Q: What does DFT (r2SCAN) give for Na2PtO2 (space group #71)?
A: The per-atom electron population of the occupied Pt(5d) states is 8.4, the occupied Pt 5d band centre relative to the VBM is -2.65 eV, the per-atom electron population of the occupied O(2p) states is 5.1 and the occupied O 2p band centre relative to the VBM is -3.96 eV.

Q: What does DFT (r2SCAN) give for La2MgRh3Sn4 (space group #115)?
A: The plasma frequency ωp is 3.75 eV, the root mean square (RMS) electron velocity on the Fermi surface is 4.33 ×10⁵ m/s, the product of electrical resistivity ρ and carrier mean free path λ is 16.5 ×10⁻¹⁶ Ω m², the min. plasma freq. is 2.13 eV, the plasma frequency along the direction where it is highest is 4.34 eV and the resistivity–mean free path product along the best axis is 12.9 ×10⁻¹⁶ Ω m².

Q: What does DFT (r2SCAN) give for YPtZn11 (space group #12)?
A: The unscreened free-carrier plasma energy ħω_p is 5.27 eV, the minimum unscreened plasma energy over polarizations is 4.76 eV, the energy of the lowest-lying plasmon is 12.76 eV, the plasmonic figure of merit −ε′/ε″ at 633 nm is 0.59, the opaque-surface solar absorptance α_sol is 31 % and the T_lum (film thickness 10 nm) is 25 %.

Task: estimate the r2SCAN+U shifted to the HSE06 gap result for RbMn(PO4)2 (space group #2).
Answer: theoretical onset–gap separation (E_onset − E_gap) 0.02 eV, energy at which direct absorption first reaches 10 per micrometre 0.87 eV, absorption coefficient at 589 nm from direct transitions 0.59 per μm and limiting efficiency of a 0.5-micrometre-thick solar cell based on the direct absorption spectrum 20.9 %